DFT results

[DFT (r2SCAN)] orthorhombic Sc2Pd2In (Immm): average Bader volume per Sc atom = 11.9 Å³, average Bader volume per Pd atom = 24.5 Å³, average Bader volume per In atom = 23.8 Å³